[HSE06 ΔSCF on r2SCAN geometries] low-density a-InGaZnO₄ (ρ = 5.53 g/cm³), In atom (neighbours O at 2.04, 2.05, 2.05 and 2.16 Å; nearest metal Zn at 3.21 Å; 2.32 Å from the defect) at an O vacancy (charge +2; the missing O was bonded to 3 In and 1 Ga; nearest metals Ga at 2.1 Å, In at 2.3 Å, In at 2.6 Å, In at 2.6 Å and Ga at 3.3 Å) (remark: not checked against measurements; a learned potential made the glass; includes a lasting rearrangement of the glass; without the cell's charged background, about 0.2 eV higher per unit of positive charge): core-level In 3d binding-energy shift (relative to its element's mean in the defect-free film) = 0.71 eV